Computed values

Na2BeF4 (#70), ion: Na, by: vacancy by the learned potential PET-MAD (on structures that it relaxed and DFT didn't) → vacancy-mediated Na migration barrier (MLIP) 0.20 eV, MLIP migration energy for three-dimensional vacancy-mediated Na diffusion 0.83 eV
Na3AgS2 (#72), ion: Na, by: vacancy by the learned potential PET-MAD (on structures that it relaxed and DFT didn't) → vacancy-mediated Na migration barrier (MLIP) 0.26 eV, MLIP migration energy for three-dimensional vacancy-mediated Na diffusion 0.46 eV
Na3POS3 (#160), ion: Na, by: vacancy by the learned potential PET-MAD (on structures that it relaxed and DFT didn't) → vacancy-mediated Na migration barrier (MLIP) 0.13 eV, MLIP migration energy for three-dimensional vacancy-mediated Na diffusion 0.13 eV